{"compound": "rock-salt SrO with 1 Ba for Sr in 16 formula units", "system": "stress-free, space group Im-3m, pseudocubic axes a ≤ b ≤ c", "method": "r²SCAN+rVV10", "remark": "this method missed its lab check", "soft-mode frequency (E ∥ a) [cm^-1]": 191, "wavenumber of the soft transverse optical phonon polarised along b [cm^-1]": 191, "wavenumber of the soft transverse optical phonon polarised along c [cm^-1]": 191, "Δε_soft/ε_ion along a": 0.10, "relative contribution of the soft mode to the lattice dielectric constant along b": 0.10, "proportion of the ionic dielectric response along c arising from the soft phonon": 0.10}
{"compound": "a-GaZnO (Ga:Zn = 2:1)", "system": "O atom (bonded to 2 Ga and 1 Zn; 3.64 Å from the defect) at an O vacancy holding two H (charge 0; as two H on metals; the missing O was bonded to 2 Ga and 1 Zn; nearest metals Ga at 1.7 Å, Zn at 1.8 Å, Ga at 2.1 Å, Ga at 3.0 Å and Ga at 3.3 Å)", "method": "HSE06 on r²SCAN geometries", "remark": "such values missed their lab check; a learned potential made the glass", "¹⁷O quadrupolar coupling constant C_Q [MHz]": 5.17}